Computed values

crystal & space group & system & theory & remark & result \\
\hline
In7P5Sb2 & Cm & Zn substituting for In (site 6 of 7), 1 in 21 & PBEsol & doubtful & total magnetization of the cell 0.210 μ_B; largest on-site spin moment 0.027 μ_B \\
InGaAl8As8Sb2 & Pm & - & HSE06 & - & electron effective mass m* 0.12 mₑ \\
orthorhombic CsNa$_2$H$_3$ & Immm & (1 0 0) surface, thickness t = 8.2 Å & BLYP+SOC & - & electron affinity (EA) 0.80 eV \\
cubic Zn$_4$Se$_5$O$_3$ & P-43m & - & MACE-MPA-0 (machine-learned potential) & - & E$_{form}$ 0.01 eV/atom \\
Hf2Nb2Ti3C7 & R-3m & B substituting for C (next to 3 Hf and 3 Nb), 14.3% B & HSE06 & - & N(E) within ~0.4 eV of E$_F$ 0.174 states/eV per atom \\
tetragonal B$_4$P$_2$AsSb & P-4m2 & neutral point defect V$_\text{As}$, 32-site supercell, all Δμ = 0 relative to the elemental phases & r2SCAN+D4 & doubtful: it includes the strain energy of another functional's geometry & E$_f$ 5.55 eV \\
Ta3B2 & P4/mbm & Au substituting for Ta (12-fold site), 1 in 18 & GAM & - & N(E) within ~0.4 eV of E$_F$ 0.290 states/eV per atom \\
orthorhombic Au$_2$Ag$_6$Sb & Immm & (0 1 0) surface, thickness t = 17.4 Å & WC & doubtful: it includes the strain energy of another functional's geometry & specific surface energy 1.20 J/m^2 \\
monoclinic Sn$_2$Ge$_7$C$_3$ & Cm & point defect B$_\text{C}$ (site 2 of 3), site fraction 1/9 & r²SCAN & - & N(E) within ~0.4 eV of E$_F$ 0.078 states/eV per atom \\
monoclinic Pb$_3$GeSe$_4$ & C2/m & - & r2SCAN+rVV10 & - & lattice parameter along the a axis 13.94 Å; unit cell dimension b 8.136 Å; cell parameter along the c axis 9.613 Å; volumetric mass density 6.976 g/cm^3; nearest-neighbor distance averaged over all atoms 2.653 Å; β (conventional cell) 118.1 degrees \\
Nb5C4N & R-3m & neutral C vacancy (site 2 of 2), 40-atom cell, from the pure elements & PBEsol & - & E$_f$ 0.32 eV \\
WAlO4 & C2/m & Bi substituting for Al, 1 in 8 & r²SCAN & - & lattice parameter along the a axis 9.259 Å; unit cell dimension b 5.804 Å; cell parameter along the c axis 4.623 Å; mean distance between the dopant and its 6 nearest neighbours 2.244 Å; volumetric strain based on volume per atom 4.462 % \\
Mg$_2$NiGa$_3$ & - & (010)-oriented film, thickness t ≈ 8 Å (ordered-cell indices), Cd substitution at the outermost Mg sites & HSE06 & doubtful & N(E) within ~0.2 eV of E$_F$ 0.309 states/eV per atom \\
orthorhombic Tl$_2$O$_2$ClBr & Pmm2 & free-standing 2D crystal, 1 monolayer & LAK & doubtful & ionisation energy 7.83 eV \\
InGaAl2Sb4 & I-4 & Cd substituting for In, 1 in 5 & r²SCAN & - & lattice parameter along the a axis 6.252 Å; cell parameter along the c axis 12.50 Å; mean distance between the dopant and its 4 nearest neighbours 2.787 Å; volumetric strain based on volume per atom -0.223 % \\
HfGeTe & P4/nmm & (100) surface, 3.8 Å film & SOGGA & - & N(E) within ~0.2 eV of E$_F$ 0.748 states/eV per atom \\